Computed values

PBEsol ΔSCF on r2SCAN+rVV10 geometries gives a C atom (in C5HF6O2, which has no bond to the surface; bonded to O and 2 C; one of 2 alike) of reacted hexafluoroacetylacetone (enol) (split into C5HF6O2 (with no bond to the surface) and H (on N)) on NH2-terminated GaN(0001) with NH3 replacing NH2 on one in four of the top Ga atoms (coverage 0.95 per nm²) (remark: not checked against measurements; the slab has an unscreened polarization field; other products may be lower) a core-level C 1s binding-energy shift (relative to C bonded to O and 2 C in gaseous Hhfac, a mean over 2 such atoms) of -3.28 eV. HSE06 predicts that oxygen vacancy with incorporated sulfur near the interface between amorphous SiO2 and the amorphous InGaZnO4 beneath it (6.4 Å into the amorphous InGaZnO4 from interface 1) (remark: one site in one model; this method missed its lab check) has an isotropic 33S hyperfine splitting constant of the atom bearing the most spin density, in the +3 charge state of 50.9 MHz.